Computed values

CsCaSb [P4/nmm] by r²SCAN+rVV10 → theoretical density 3.83 g/cc, decomposition energy ΔEd (compound minus competing phases) -97 meV/atom, E_coh per atom 2.96 eV atom⁻¹